1. α-cristobalite SiO2(101) with 4.9 single silanols per nm², band of the O-H stretch of weakly hydrogen-bonded OH bonded to Si (3 modes per cell) at the reacting site before the step Mg-O-H* + HfCl4 → Mg-O-HfCl3* + HCl (earlier: MgCp2 binds at O-H and loses Cp as CpH, then H2O replaces the grafted group's Cp with OH, releasing CpH), 1.6 nm² cell: r2SCAN+rVV10 (remark: such values missed their lab check in r2SCAN+rVV10; other bonds also changed, which the equation doesn't show; rough for a hydrogen-bonded group) anharmonic wavenumber estimated from a Morse potential 3456 cm-1
2. ordered Hf0.5Zr0.5O2 (Cmmm, No. 65), Pd at an interstitial site: DD-RSH-CAM (remark: a lower state may be missing; this method missed its lab check on levels) ZPL energy for electron capture by the +2 charge state 3.30 eV, lattice relaxation energy for electron capture by the +2 charge state 1.61 eV, PL peak position for radiative electron capture by the +2 charge state 1.69 eV, emission FWHM at 300 K for electron capture in charge state +2 0.85 eV
3. aqueous cleavage of the Si-H bond of SiH(NH2)2-H (a cluster model of hydrogen-rich nitride or polysilazane) by HF, associative attack at 1 molar etchant, with 3 more water molecules included explicitly: ωB97M-V/SMD//B3LYP-D4 (remark: this method missed its lab check) electronic energy of the reactant complex relative to the isolated reactants -46.0 kJ/mol, electronic energy of the Si–F bond-forming first transition state with respect to the separated reactants -41.4 kJ/mol, electronic energy of INT1 (adduct) relative to the isolated reactants -111.5 kJ/mol, electronic energy of the second transition state relative to the separated reactants (Si-O forms and 2 H transfers) -51.3 kJ/mol, electronic energy of the second intermediate (adduct) relative to the isolated reactants -141.1 kJ/mol, electronic energy of the third transition state relative to the separated reactants (Si-H breaks and H transfer) -43.7 kJ/mol
4. Mo3Si (Pm-3n), interstitial He, another low site, He next to 3 Mo and 1 Si, 1.66 Å from the nearest ideal Si site: r2SCAN (remark: not checked against measurements) relative energy E_rel with respect to the site most favoured by r2SCAN (He with 3 Mo and 2 Si neighbours, no zero-point correction) 0.23 eV
5. Zn_2/β-Si3N4(10-10), NH2 density 4.5 nm⁻², NH density 4.5 nm⁻², energetically preferred 3D or upright adsorption geometry: r2SCAN+rVV10 r_min(Zn-Zn) within the cluster 2.81 Å, closest contact with a surface H atom 2.82 Å, total Bader charge of the cluster 0.02 e, net Hirshfeld spin moment of the cluster 0.0 Bohr magnetons, binding energy of the cluster to the surface, relative to the free cluster in the same frozen geometry (positive if bound) 0.39 eV
6. near-interface N vacancy complexed with 2 F atoms for Si3N4 on the polar faces of Al0.25Ga0.75N, interface 1: metal-face Al0.25Ga0.75N(0001)/Si3N4, 1.4 Å into Al0.25Ga0.75N: r2SCAN (remark: one site in one model; one charge is only metastable; the same calculation in HSE06 missed its lab check) +1/0 CTL relative to the Al0.25Ga0.75N VBM 2.92 eV
7. thermal ALD of CuAl2 on Al/Cu-terminated θ-CuAl2(101) from Cu(hfac)(vtms), then Al(C2H5)3, doses: 10 Pa for 2 s then 100 Pa for 10 s, with 5 s purges, hfac: hexafluoroacetylacetonate, vtms: vinyltrimethylsilane, SiC5H12: a mean-field microkinetic model on rev-vdW-DF2 (worse than guessing on published processes) (remark: this model missed its lab check; the precursor already loosens a ligand as it lands; the model has no sink for the precursor's carbon, so any that stays limits growth; saturation is unsure, as dense layers rebuild the surface; no growth of CuAl2, with solid C favoured; that may be false, as this functional puts deposition too far uphill; the co-reactant alone keeps depositing its own metal) net number of Al atoms deposited per unit area per cycle at 300 °C 0.00 atoms/nm², net number of Cu atoms deposited per unit area per cycle at 300 °C 0.00 atoms/nm², net number of Al atoms deposited per unit area per cycle at 400 °C 0.00 atoms/nm², net number of Cu atoms deposited per unit area per cycle at 400 °C 0.00 atoms/nm²
8. transition state of the gas-phase protolysis SiH(CH3)2(N(CH3)2) + H2 → SiH2(CH3)(N(CH3)2) + CH4, singlet reaction channel: ωB97X-D3(BJ) Si-C distance (breaking bond) 2.18 Å, Mayer bond index of the breaking Si···C bond 0.58, r_H–H (bond being broken) 1.10 Å, H-H Mayer bond order (breaking bond) 0.35, distance between the Si and H atoms of the bond being made 1.75 Å, Mayer's bond order for the nascent silicon-hydrogen bond 0.41
9. polar orthorhombic HfO2 (Pca2_1, No. 29), O–O complex (O_i–O_i), charge -1, spin 1/2, about C1 symmetry, nucleus: O with 1 O at 2.01 Å and 3 Hf at 2.05 to 2.29 Å, part of the defect, 2.01 Å from the atom with the most spin: r2SCAN on HSE06 geometries (remark: this charge is never the stable one; the electron may be partly the host's own) nuclear quadrupole coupling constant of ¹⁷O -5.81 MHz, spin density integrated over the atom's Voronoi cell 0.364 electrons
10. reaction Pt(CH3)3(Cp)* → Pt(cyclo[CCHCHCHCH])(CH3)3* + H* on Si-terminated PtSi(011) (axes b < a < c) precovered with 17.7 Pt per nm², 1.58 nm² surface supercell: RPBE//rev-vdW-DF2 (remark: the surface itself rearranges) E_TS − E(gas-phase reactant) 0.88 eV
11. GaSb (F-43m, No. 216), under [110] uniaxial tensile stress: HSE06 on r2SCAN geometries (remark: the same calculation in r2SCAN missed its lab check; a rough estimate, from a coarse k-mesh) ideal tensile strength estimated at the r2SCAN peak strain 9.85 GPa
12. gaseous GeF2, name: difluorogermylene: binary-encounter-Bethe (BEB) theory on G0W0 levels//ωB97X-D3(BJ) (remark: not checked against measurements) position of the maximum in the electron ionisation cross-section 96 eV
13. diamond-cubic Ge (Fd-3m), interstitial Cr, charge +1, 5 unpaired electrons: HSE06 direction-independent on-site spring constant k of chromium 4.4 eV/Å²
14. InP, O–P complex (O_P–P_In), charge +1, C3v symmetry, local vibrational mode: the 3rd highest of 7 found about its light atoms: HSE06 at r2SCAN's lattice (remark: further local modes may be missing) harmonic vibrational frequency (64-site supercell, single k-point) 384 cm-1
15. near-interface dangling-bond defect on a Si atom bonded to three O atoms, in SiO2 on (001) silicon (model 2), 2.6 Å into the amorphous SiO2 from interface 1, total charge 0, reaction: Si• + H2S → Si-SH + H: r2SCAN + transition-state theory with a kT/h prefactor (remark: one path at one site in one model; the bonds that change differ from those named; the released atom ends up bonded, not free; not checked against measurements) log10 of the backward rate constant in s⁻¹, including ZPE correction, at 125 °C -1.3, log10 of the backward rate constant in s⁻¹, including ZPE correction, at 400 °C 4.8
16. α-Al2O3, substitutional Nb impurity at the Al site, charge +1, spin 1/2, about C1 symmetry, nucleus: O with 3 Al at 1.84 to 2.01 Å and 1 Nb at 1.99 Å, 1.99 Å from the atom with the most spin: PBEsol on HSE06 geometries isotropic hyperfine parameter a for ¹⁷O 0.81 MHz, ¹⁷O dipolar hyperfine coupling T (A∥ = a_iso + 2T) -7.66 MHz, nuclear quadrupole coupling constant of ¹⁷O 1.74 MHz, spin density integrated over the atom's Voronoi cell 0.065 electrons